Simulation summary

LaNi4Si in Cmmm, neutral La vacancy, 36-atom cell by HSE → mean density of states in a window of roughly ±0.4 eV centred on E_F 0.378 states/eV per atom
PtRh9Ir2 in P4/mmm, No. 123, Au_{Pt}, on 1 of 4 sublattice sites by HSEsol → mean density of states in a window of roughly ±0.4 eV centred on E_F 0.920 states/eV per atom
Al3MoSc4 in Fmmm, No. 69 by MVS (remark: doubtful: the average over energy may be far from the value at the Fermi level itself, and can even change the other way) → mean density of states in a window of roughly ±0.4 eV centred on E_F 0.594 states/eV per atom
Ti2ZnN in P63/mmc, Hg substituting for Zn, 12.5% Hg by mBEEF → mean density of states in a window of roughly ±0.4 eV centred on E_F 0.494 states/eV per atom